We ran r2SCAN+rVV10 on TlI (thallium monoiodide) in R3m and found that its theoretical band gap is 2.06 eV. Experimentally, TlI (Cmcm) has a band gap of 2.79 eV. We ran HSE06 hybrid DFT on Be4In5Ir3S16 in P-1 and found that its theoretical band gap is 2.23 eV. We ran HSE06 hybrid DFT on I2 Pb6 Te5 in P-1 and found that its theoretical band gap is 1.48 eV. We ran r2SCAN+rVV10 on Au1 Sb1 Te1 in P6_3mc (treated as non-magnetic) and found that its theoretical band gap is 0.00 eV. We ran GGA-PBE on N2 Sc1 Ta1 in P6_3/mmc and found that its theoretical band gap is 0.00 eV. When Na2 Ni3 O6 in C2/m is calculated with r2SCAN+U, the theoretical band gap is 0.75 eV. We ran HSE06 hybrid DFT on Hf1 Lu1 O6 Sb1 in P312 and found that its theoretical band gap is 5.08 eV. We ran DD-r2SCANH with spin-orbit coupling on Ca3TeO6 (tricalcium tellurate) in R-3 and found that its theoretical band gap is 6.66 eV. We ran r2SCAN meta-GGA on Co2 Pd8 Si1 in P4/mmm and found that its theoretical band gap is 0.00 eV. We ran HSE06 hybrid DFT on Ba2Ge in Pnma and found that its theoretical band gap is 0.30 eV. When Mg2Zn3S5 in C2 is calculated with HSE06 hybrid DFT, the theoretical band gap is 3.81 eV. We ran r2SCAN meta-GGA on LiAlO2 (lithium aluminium oxide) in P6_3mc and found that its theoretical band gap is 7.47 eV.